Computed values

## orthorhombic Li2In2AlGe2As in Imm2, #44
r2SCAN meta-GGA results
ρ_calc: 4.71 g/cm³
ΔE vs. competing phases: 51 meV atom⁻¹
cohesive energy (E_coh): 3.12 eV/atom